Nd6N3S4Cl (space group Pnma, No. 62)
functional: DFT-r2SCAN
mean electron effective mass: 1.60 electron masses

RbSb (space group P212121, No. 19)
functional: r2SCAN+rVV10
mean electron effective mass: 0.46 electron masses

HfMo2O8 (space group P-3m1, No. 164)
functional: r2SCAN+rVV10
mean electron effective mass: 1.10 electron masses

BaNi(SeO4)2 (space group R-3, No. 148)
functional: r2SCAN+U
mean electron effective mass: 0.55 electron masses

LiMnP (space group P4/nmm, No. 129)
functional: DFT-r2SCAN
mean electron effective mass: 2.20 electron masses

Sr2PuNbO6 (space group C2/m)
functional: DFT-r2SCAN
mean electron effective mass: 0.71 electron masses

K3AgH4 (space group Imm2, No. 44)
functional: DFT-r2SCAN
mean electron effective mass: 0.74 electron masses

Rb3NaW2O8 (space group P-3m1, No. 164)
functional: DFT-r2SCAN
mean electron effective mass: 0.64 electron masses